Calculated properties

According to DFT-PBEsol, cobalt incorporated on the iron sublattice in FeNaO2 [Pc] (site fraction 1/8) (remark: doubtful: it relaxed to a cell whose proportions differ from the given one's by over 8%) has a total spin moment per cell of 1 μ_B and a largest single-site spin moment (m_max) of 3.267 μ_B.
At the PET-MAD-S 1.6 (machine-learned potential) level, Ga4Cd3PtSr2 [P-4m2] shows a cell volume per atom of 22.4 Å³ per atom.
At the DFT-PBEsol level, fluorine incorporated on the carbon sublattice (next to 6 Ta) in V2Ti2Ta3C7 [R-3m] (4.76% F substitution) shows an electronic density of states near the Fermi level (within about 0.4 eV) of 0.332 states/eV per atom.
At the DFT-PBEsol level, arsenic incorporated on the tin sublattice in SnAuNiSb [P3m1] (site fraction 1/9) shows a substitution energy of 0.45 eV.